Computed values

| compound | space group | case | method | binding energy of an extra aluminum atom to the host lattice [eV] | voltage on addition of one Al atom [V] | relaxation volume of one Al interstitial [Å³] | change in the cell's net magnetic moment due to a single aluminum interstitial [Bohr magnetons] |
|---|---|---|---|---|---|---|---|
| rhombohedral ordered Hg0.5Cd0.5Te0.5Se0.5 | R3m, #160 | Al_i | r2SCAN+rVV10 | -2.05 | -0.68 | 33.7 | 0.00 |